compound  space group  case  functional  remark  result
monoclinic CoRh3Zr4  Pm, no. 6  -  HSEsol  -  computed Eg 0.00 eV
ScAgSn  P-6m2  (11-20) surface, 9.3 Å film  WC  -  work function φ 4.30 eV
NiCu2Si  I-4m2  (100) surface, 9.0 Å film  PBEsol  -  specific surface energy 1.85 J m⁻²
tetragonal Ga2Nb2Hf  P4/mbm, no. 127  (100) surface, slab thickness = 14.0 Å  r²SCAN  -  specific surface energy 2.64 J m⁻²
rhombohedral SiSbSe3  R-3, no. 148  two-dimensional structure, 1L  r²SCAN+D3(BJ)-ATM+SOC  -  electron effective mass 0.19 m_e
rhombohedral Nb2TaC2  R-3m, no. 166  Sc_Nb defect, 1 of 14 replaced  HSE06  -  N(E) within ~0.4 eV of EF 0.264 states/eV per atom
CdZn3Se4  I-42m  -  PET-OMat-S (machine-learned potential)  -  formation enthalpy -0.68 eV per atom
cubic trizinc dinitride (Zn3N2)  Ia-3, no. 206  In_Zn defect, 1 of 24 replaced  N12  doubtful  substitutional energy 1.29 eV